Simulation summary

Compound & System & Method & Remark & Filled Kohn-Sham level of H relative to the conduction band minimum, charge -1 [eV] \\
\hline
interstitial hydrogen in amorphous indium gallium zinc oxide (In:Ga:Zn = 1:3:2) & site-averaged (3 sites), 1 Ga around each site & HSE06 hybrid DFT & a learned potential made the glass; probably too shallow; leaves out levels buried in the valence band & -2.33 \\